DFT results

r²SCAN+U run on MgMo2O7 (space group P21/c, No. 14), temperature: 300 finished: κph ∥ c (300 K, BTE, r2SCAN with Hubbard U) = 0.81 W/(m K)
HSE run on Al10As7Ga5Sb8 (space group C2, No. 5) finished: calculated minimum direct energy gap = 1.80 eV
r²SCAN run on Cr3S8TlV2 (space group Cm, No. 8) finished: heat of formation = -1.09 eV/atom
r²SCAN+rVV10 run on Cu3In (space group I4/mmm, No. 139) finished: modulus of rigidity (G) = 35 GPa, Young's modulus of elasticity = 96 GPa
GGA-PBEsol run on AlCaGe2Y (space group Pnma, No. 62) finished: net spin moment = 0.00 μ_B/atom
r²SCAN+rVV10 run on AuCd2GaTe4 (space group I-42m, No. 121) finished: volumetric mass density = 6.49 g cm⁻³, E_coh = 2.78 eV/atom
r²SCAN run on GeN3Ti4 (space group P63/mmc, No. 194) finished: mean atomic volume = 11.1 Å^3/atom
r²SCAN+U run on Li2CuPO4 (space group Pmn21) finished: calculated band gap = 2.86 eV
r²SCAN run on Ag6MgY2 (space group I4/mmm, No. 139), (114) face finished: work function φ = 3.42 eV
G0W0 from r²SCAN (with r²SCAN's spin-orbit coupling added) run on CaGa2S2Te2 (space group R-3m, No. 166) finished: calculated spin-orbit-corrected G0W0 minimum direct gap = 2.59 eV, calculated G₀W₀+SOC gap difference Eg(direct) − Eg(fundamental) = 0.18 eV
r²SCAN run on CdTe2 (space group Pa-3) finished: mean atomic volume = 31.4 Å^3/atom
r²SCAN run on Ge2Re4Si5 (space group P-4c2, No. 116) finished: volumetric mass density = 11.03 g cm⁻³, E_coh = 5.84 eV/atom
r²SCAN run on Ni3PtZn4 (space group Pmmm, No. 47) finished: Young's modulus of elasticity = 185 GPa
r²SCAN run on Mg7In3Si (space group P-6m2) finished: net spin moment = 0.00 μ_B/atom
HSE run on ordered Ge0.75Si0.25O2 (space group P3221, No. 154) finished: calculated minimum direct energy gap = 5.88 eV, calculated band gap with SOC = 5.85 eV
r²SCAN+rVV10 run on zinc-blende BeSe (space group F-43m), temperature: 500 finished: κL,c(500 K) from DFT (r2SCAN) + phonon BTE = 65.19 W/(m K)
r²SCAN run on MnO15Pb5Ti4 (space group P4, No. 75) (remark: the magnetic order is undecided) finished: net spin moment = 0.12 μ_B/atom
DD-r²SCANH with spin-orbit coupling run on CeZr2GeO8 (space group I-42m) finished: calculated band gap = 3.72 eV
r²SCAN+D4 run on Sb3ScTe6 (space group R-3m, No. 166) finished: volumetric mass density = 5.98 g cm⁻³, decomposition energy (negative if stable) = 7 meV/atom
r²SCAN run on Ga10Ge13Sr4 (space group I-43m, No. 217), (100) face finished: surface energy γ = 0.82 J/m²
r²SCAN run on Cs2SnZn (space group Cmcm, No. 63), (100) face finished: ionization potential (IP) = 1.47 eV
GGA-PBEsol run on Be2Zr (space group P6/mmm, No. 191), compare: mixture finished: PBEsol equilibrium volume = 13.33 Å^3/atom, energy of formation ΔEf (GGA-PBEsol) = -0.158 eV/atom
phonons at Γ and the response to a field (r²SCAN+rVV10) run on ordered Mg0.5Cd0.5Se2 (space group R-3, No. 148), temperature: 600, bands: hse06, carriers: holes, doping: 19 finished: AMSET input static dielectric constant ε0 = 12.5, effective polar phonon energy = 22 meV
GGA-PBEsol run on Al2BaGe2 (space group I4/mmm, No. 139), (001) face finished: surface energy γ = 0.55 J/m²